Computed values

α-Al₂O₃, F substitutional on O (FO), defect charge of +1; r²SCAN (remark: such values missed their lab check, which had only other elements); initial-state Al 2p binding-energy shift from the perfect crystal (mean over 2 atoms 1.9 Å from the defect's centre): 0.75 eV; initial-state Al 2p binding-energy shift from the perfect crystal (mean over 2 atoms 2.2 Å from the defect's centre): 0.71 eV
gas-phase ion-pair formation e⁻ + Nb(NtBu)(OH)3 → Nb(NtBu)(OH)2⁺ + OH⁻ + e⁻; B2GP-PLYP-D3(BJ)//ωB97X-D3(BJ) (remark: not checked against measurements); thermochemical threshold energy at 0 K: 9.96 eV
Ge atom dissolved interstitially in amorphous SiO₂, mean over the most stable site of each cell; r²SCAN+rVV10 on r²SCAN geometries (remark: not checked against measurements; a learned potential made the glass); transition level above valence band (+2/+1): 2.22 eV; transition level above valence band (+1/0): 2.95 eV
β-Si3N4(0001) with 6.0 NH2 and 6.0 NH per nm², Si atom (bonded to 2 Cl, and to N of the surface) of intact adsorbed SiCl2, coverage 0.67 per nm²; PBEsol ΔSCF on r²SCAN+rVV10 geometries (remark: its lab check passed, but had no case like this; at best metastable, as a reacted form is lower); core-level Si 2p3/2 binding energy (from the vacuum level of the adsorbate-free surface, calibrated to one measured line): 105.24 eV; core-level Si 2p3/2 binding-energy shift (relative to the substrate's own line): 0.69 eV